DFT results

| Crystal | Symmetry | System | Theory | Remark | Result |
|---|---|---|---|---|---|
| TaSn2 | Fddd | - | DFT-LDA | - | total magnetic moment per atom 0.0 μB/atom |
| neodymium indium telluride (Nd2InTe) | Cmcm | neutral vacant In site | r2SCAN+rVV10 | 4f moments left out | total magnetic moment difference (cell with one vacancy minus perfect cell) 0.00 μ_B |
| barium titanium niobium oxide (Ba2Ti3Nb4O18) | P21/c | - | r2SCAN+U | - | shear modulus μ 58 GPa; elastic modulus (E) 149 GPa |
| HfCuSi | Pnma | (013) surface | r²SCAN | - | E_vac − E_F 4.2 eV |